First-principles data

Within optB86b-vdW, neutral Te on the Se site (Te_Se) in PbK₂SeTe [P2₁/m, #11] (40-atom supercell, elemental reference states) (remark: doubtful: it includes the strain energy of another functional's geometry) is found to have a formation energy E_f of 0.48 eV.

InAg₂Mg₂ [P4/mbm, #127] was studied in GGA-PBEsol, where its volume per atom equals 19.4 Å³/atom.

a (112̄0)-oriented Ti₂HfC₂ surface [R3̄m, #166] (4.7 Å slab) was studied in HSE, where its computed band gap equals 0.00 eV.

The neutral Mg self-interstitial (Mgᵢ) in ZnMg₁₁Ba [C2/m, #12] (simulation box of 52 atoms) was studied in optB88-vdW, where its mean density of states in a window of roughly ±0.4 eV centred on EF equals 0.383 states/eV per atom.